Simulation summary

| compound | space group | functional | energy of formation [eV per atom] |
|---|---|---|---|
| irarsite (AsIrS) | No. 198 | PBEsol | -0.66 |